First-principles data

Calculations on the reaction O-GaEt2* + H2 → O-GaHEt* + C2H6 (co-reactant's ligand exchange; following O-H* + GaEt3 → O-GaEt2* + C2H6; the grafted Ga is bonded to one O and one OH of the surface) on α-cristobalite SiO2(101) with 4.9 single silanols per nm² (1.63 nm² cell) with HSE06-D3(BJ)//r²SCAN+rVV10 yield a post-reaction slab LUMO (vs. vacuum, any volatile product removed) of -1.24 eV.
Calculations on the reaction Si-H* + Ta(NMe2)5 → Si-NMe2* + TaH(NMe2)4 (ligand's swap with surface hydrogen) on Si(100)-(2×1), with one H on each dimer atom (1.18 nm² cell) with HSE06-D3(BJ)//r²SCAN+rVV10 (remark: its k-points omit Γ, so the gap may be too wide) yield a post-reaction slab LUMO (vs. vacuum, any volatile product removed) of -3.12 eV.